When a Ga adatom on Ru(0001) is calculated with r2SCAN+rVV10 (remark: the program warned about an electronic state), the energy in the hcp hollow less that in the fcc hollow is -0.116 eV.